DFT results

- gaseous SnBrI3, name: bromotriiodotin: ωB97M-V//ωB97X-D3(BJ) I 5p character of the vertically ionized orbital 99 %, RMS radius of the vertically ionized orbital 2.2 Å
- gaseous SiMeI3, name: triiodo(methyl)silane: ωB97M-V//ωB97X-D3(BJ) I 5p character of the vertically ionized orbital 100 %, RMS radius of the vertically ionized orbital 2.7 Å
- gaseous GeBr2I2, name: dibromodiiodogermane: ωB97M-V//ωB97X-D3(BJ) I 5p character of the vertically ionized orbital 98 %, RMS radius of the vertically ionized orbital 2.4 Å
- gaseous MoI5, name: molybdenum pentaiodide: ωB97M-V//ωB97X-D3(BJ) I 5p character of the vertically ionized orbital 100 %, RMS radius of the vertically ionized orbital 2.9 Å
- gaseous GeMeI3, name: triiodo(methyl)germane: ωB97M-V//ωB97X-D3(BJ) I 5p character of the vertically ionized orbital 100 %, RMS radius of the vertically ionized orbital 2.4 Å
- gaseous AlHI2, name: hydridodiiodoaluminium: ωB97M-V//ωB97X-D3(BJ) I 5p character of the vertically ionized orbital 99 %, RMS radius of the vertically ionized orbital 2.5 Å